O vacancy with 2 added H atoms near the monoclinic HfO2(001)/amorphous SiO2 interface, 5.9 Å inside the m-HfO2 layer, measured from interface 1 / r²SCAN (remark: one site in one model; the passivant doesn't stay bonded at the defect; its depth differs with its charge; the same calculation in HSE06 missed its lab check) / ε(+4/+2) − E_VBM (monoclinic HfO2) 0.94 eV